DFT results

* CrSi (Pm-3m, cubic): DFT (PBE) magnetic moment 0.66 μ_B/atom
* NiHgF<sub>3</sub> (Pm-3m, cubic): MACE-MPA-0 (machine-learned potential) bulk elastic modulus 106 GPa
* Ba<sub>2</sub>SrSn<sub>3</sub>O<sub>9</sub> (P4/mmm, tetragonal): DFT (PBE) density 6.622 g/cc, average distance from each atom to its closest neighbor 2.246 Å, lattice parameter along the a axis 4.162 Å, average Sn-site bond length (first coordination sphere) 2.079 Å
* MnSnNP (P3m1, trigonal): DFT (PBEsol) D(E) averaged from about 0.2 eV below to about 0.2 eV above E<sub>F</sub> 0.510 states/eV per atom, mean carrier speed at the Fermi energy 3.079 10⁵ m/s, spin polarization near the Fermi level -25.81 %, highest spin magnetic moment among all atomic sites 1.999 μ_B
* InGaCdO<sub>4</sub> (R3m, rhombohedral), +2.25% [1-100]/[11-20] shear strain: DFT (PBE) (remark: doubtful: differences from other cells or methods may come from unequal k-meshes, smearings or other settings) conduction-band effective mass 0.13 mₑ
* Nb<sub>2</sub>Se<sub>3</sub> (P2<sub>1</sub>/m, monoclinic), under uniaxial strain of +2.4% in the [100] direction, other dimensions fixed: r2SCAN meta-GGA D(E) averaged from about 0.2 eV below to about 0.2 eV above E<sub>F</sub> 0.468 states/eV per atom
* CuSnO<sub>2</sub> (P4mm, tetragonal), (001) plane strained biaxially by -1.5%: DFT-LDA strain energy per atom 5.227 meV/atom, mean in-plane stress (negative in compression) -3.202 GPa
* CoNiAl<sub>2</sub> (P4/mmm, tetragonal), (110) plane strained biaxially by -2.4%: DFT (PBE) magnetic moment 0.04 μ_B/atom
* BiSbO<sub>4</sub> (Cmmm, orthorhombic), constrained to the BiVO<sub>4</sub> lattice: DFT (PBEsol) orientationally averaged effective hole mass (harmonic average) 0.641 mₑ
* ScVSiGe (Pmc2<sub>1</sub>, orthorhombic), (100) plane strained biaxially by -1.6%: rVV10 D(E) averaged from about 0.2 eV below to about 0.2 eV above E<sub>F</sub> 0.375 states/eV per atom
* GaScN<sub>2</sub> (P3m1, trigonal): DFT (PBEsol) static dielectric constant ε<sub>0</sub> 12.9
* MoSn<sub>2</sub>Te<sub>6</sub> (C2/m, monoclinic): rev-vdW-DF2 D(E) averaged from about 0.2 eV below to about 0.2 eV above E<sub>F</sub> 0.626 states/eV per atom
* MnBi<sub>2</sub>Se<sub>2</sub>Te<sub>2</sub> (R3m, rhombohedral), (0001) plane strained biaxially by -1%: DFT-LDA magnetic moment 0.71 μ_B/atom
* Zn<sub>4</sub>STe<sub>2</sub>Se (Pmm2, orthorhombic): MACE-MPA-0 (machine-learned potential) VRH shear modulus G 23.05 GPa, E<sub>Hill</sub> 60.08 GPa, Poisson's ratio (Hill) 0.303, v<sub>L</sub> (polycrystal) 4.021 km/s, aggregate shear-wave velocity V<sub>S</sub> 2.137 km/s, Θ<sub>D</sub> (elastic) 240.6 K
* Li<sub>5</sub>PS<sub>4</sub>Cl<sub>2</sub> (Amm2, orthorhombic), ε<sub>biax</sub> = +1% in the (001) plane, all other strains zero: GLLB-SC calculated E<sub>g</sub>^dir 4.857 eV
* HfZrGeSiO<sub>8</sub> (I-4, tetragonal), under uniaxial strain of -2.4% in the [001] direction, other dimensions fixed: PET-MAD-S 1.6 (machine-learned potential) strain energy per atom 6.545 meV/atom, uniaxial stress (tension positive) -9.038 GPa